Simulation summary

| compound | symmetry | system | method | result |
|---|---|---|---|---|
| NiGeO₃ | R3̄, rhombohedral | calculated at 600 K | r2SCAN+U | κL along a 8.5 W/m-K; κ_lat (b axis) 8.5 W/m-K; LTC along the c-axis 7.5 W/m-K |
| MgNi4O8 | R-3m | at 600 K | r2SCAN+U | lattice heat conductivity 13 W/m-K; lattice thermal conductivity without isotope scattering 14 W/m-K; lattice thermal conductivity κL for 100 nm grains 9.1 W/m-K; lattice component of thermal diffusivity 3.7 mm²/s; volumetric heat capacity at constant volume 3.63 MJ/(m³ K); anharmonic linewidth/frequency (heat-capacity-weighted, %) 1.3 |
| Ag2ScInO4 | P-3m1 | at 600 K | r2SCAN meta-GGA | κL along a 8.2 W/m-K; κ_lat (b axis) 8.2 W/m-K; LTC along the c-axis 11 W/m-K |
| AgAuS4 | P2/c | at 600 K | r2SCAN meta-GGA | κL along a 1.1 W/m-K; κ_lat (b axis) 0.55 W/m-K; LTC along the c-axis 1.5 W/m-K |
| SrTiIrO6 | P312 | at 300 K | r2SCAN meta-GGA | κL along a 4.3 W/m-K; κ_lat (b axis) 4.3 W/m-K; LTC along the c-axis 2.4 W/m-K |
| barium metaniobate | Pbam, orthorhombic | calculated at 300 K | r2SCAN meta-GGA | lattice heat conductivity 3.6 W/m-K; lattice thermal conductivity without isotope scattering 3.6 W/m-K; lattice thermal conductivity κL for 100 nm grains 3.2 W/m-K; lattice component of thermal diffusivity 1.6 mm²/s; volumetric heat capacity at constant volume 2.32 MJ/(m³ K); anharmonic linewidth/frequency (heat-capacity-weighted, %) 3.9 |
| BaPr₂PdO₅ | P4/mbm, tetragonal | calculated at 600 K | r2SCAN meta-GGA | lattice heat conductivity 1.6 W/m-K; lattice thermal conductivity without isotope scattering 1.6 W/m-K; lattice thermal conductivity κL for 100 nm grains 1.5 W/m-K; lattice component of thermal diffusivity 0.61 mm²/s; volumetric heat capacity at constant volume 2.57 MJ/(m³ K); anharmonic linewidth/frequency (heat-capacity-weighted, %) 6.7 |
| Al(SeO₄)F | C2/c, monoclinic | calculated at 600 K | r2SCAN meta-GGA | κL along a 3.0 W/m-K; κ_lat (b axis) 3.0 W/m-K; LTC along the c-axis 3.1 W/m-K |
| Ni₂MnGeO₆ | R3, rhombohedral | calculated at 600 K | r2SCAN+U | lattice heat conductivity 7.5 W/m-K; lattice thermal conductivity without isotope scattering 7.6 W/m-K; lattice thermal conductivity κL for 100 nm grains 5.5 W/m-K; lattice component of thermal diffusivity 1.9 mm²/s; volumetric heat capacity at constant volume 4.04 MJ/(m³ K); anharmonic linewidth/frequency (heat-capacity-weighted, %) 2.7 |
| Mg₃MoN₄ | Pmn2₁, orthorhombic | calculated at 600 K | r2SCAN meta-GGA | κL along a 19 W/m-K; κ_lat (b axis) 15 W/m-K; LTC along the c-axis 20 W/m-K |
| AgMg₂AlTe₄ | I4̄2m, tetragonal | calculated at 300 K | r2SCAN+rVV10 | κL along a 2.8 W/m-K; κ_lat (b axis) 2.8 W/m-K; LTC along the c-axis 2.7 W/m-K |
| SrMnSbO₆ | P312, trigonal | calculated at 300 K | r2SCAN+U | lattice heat conductivity 2.9 W/m-K; lattice thermal conductivity without isotope scattering 2.9 W/m-K; lattice thermal conductivity κL for 100 nm grains 2.3 W/m-K; lattice component of thermal diffusivity 1.3 mm²/s; volumetric heat capacity at constant volume 2.33 MJ/(m³ K); anharmonic linewidth/frequency (heat-capacity-weighted, %) 2.3 |